Calculated properties

compound & space group & case & method & remark & result \\
\hline
CoSi2 & #225 & Ru diffusing by the vacancy mechanism, substitutional on the Co site, paired with a Co vacancy, chemical potentials limited by the elemental phases or spontaneous vacancy formation, competing compounds neglected & RPBE on r²SCAN geometries & the same calculation in r2SCAN missed its lab check; an upper bound; diffusion in real samples may be far faster & activation energy of diffusion with equilibrium vacancies, Co-rich 3.99 eV; activation energy of diffusion with equilibrium vacancies, Si-rich 2.76 eV \\
reaction Rh(C2H4)2(Cp)* → Rh(C2H4)2* + (Cp)* on Si-terminated MnP-type RhSi(011) (axes b < a < c) & - & - & r²SCAN+rVV10//rev-vdW-DF2 & the same calculation in rev-vdW-DF2 missed its lab check; DFT didn't follow the whole path; the saddle is mainly another motion than the bond's breaking & barrier height from the adsorbed reactant to the transition state 0.65 eV; ETS relative to the gas-phase reactant -0.47 eV \\
OH-terminated a-MoO3 (4.1 OH/nm²) as a model for molybdenum native oxide & - & MoO2Cl2 adsorbed on a full inhibitor layer of aniline (bound by aniline + OH* → C6H6N* + H2O; 2.7 per nm²), 1.46 nm² surface unit cell, gas-phase pressure of 10 Pa & transition-state theory on rev-vdW-DF2//r²SCAN+rVV10 & not checked against measurements; one patch of a glass that a learned potential made; with estimated vibrations & log10 of the equilibrium fractional coverage by the intact molecule at 400 °C, ignoring reactions -9.6 \\
surface reaction RhF* + H* = Rh* + HF* on the (111) facet of Rh & - & - & rev-vdW-DF2 & this method missed its lab check; the saddle is only one stage's, and another may be higher; DFT didn't follow the whole path & activation barrier from reactants adsorbed at infinite separation 1.01 eV \\
non-crystalline InGaZnO4 carrying 6.9 OH per nm² of surface & - & C atom (in CH3Al; bonded to 3 H and Al) of the adsorbed product of the step O-H* + O-AlMe2* → (O)2AlMe* + CH4 (earlier: AlMe3 monomer binds at O-H and loses Me as CH4), 0.86 nm⁻² coverage & r²SCAN ΔSCF on r²SCAN+rVV10 geometries & not checked against measurements; one small patch, and a learned potential made the glass; the surface is metastable, as it has a lower form; the product may have lower forms & shift in C 1s binding energy from that of C bonded to 3 H and Al in gaseous trimethylaluminum (TMA) -1.59 eV; initial-state contribution to the C 1s core-level shift relative to C bonded to 3 H and Al in gas-phase AlMe3 -0.57 eV; final-state (screening) part of the C 1s shift (relative to C bonded to 3 H and Al in gaseous AlMe3) -1.02 eV \\
monoclinic (P21/c) HfO2 with Ce on 6.25% of the cation sites, with the dopants filling adjacent cation planes in turn, normal to the polar phase's b axis & - & stress-free, Hf30Ce2O64 cell & r²SCAN+rVV10 & not checked against measurements & bulk modulus (Voigt–Reuss–Hill average) 176 GPa; modulus of rigidity (Hill average) 99 GPa \\
O-site vacancy in amorphous quaternary In–Ga–Zn–O, In:Ga:Zn = 1:2:1 & - & sample #3, 171 atoms & r²SCAN & a learned potential made the glass; not checked against measurements & E_mean over all locally relaxed O sites − E_min (lowest found), charge state +2 1.74 eV; standard deviation of the site-resolved energy over all O sites for q = +2, each only locally relaxed 0.76 eV \\
nitrided SiO2 film on the polar 4H-SiC surfaces & - & O atom (bonded to 1 H at 1.03 Å, 1 C at 1.57 Å and 1 Si at 1.79 Å; bonded to the added H; 0.7 Å into the amorphous SiO2 from the interface at the C face (000-1) of 4H-SiC) at interstitial H (charge +1; 0.8 Å into the amorphous SiO2 from the interface at the C face (000-1) of 4H-SiC) in a stack & r²SCAN ΔSCF on HSE06 geometries & atoms' shifts narrowly missed their lab check; one small model of the interface & EB(O 1s, with defect) − EB(O 1s, same atom without defect) 2.77 eV \\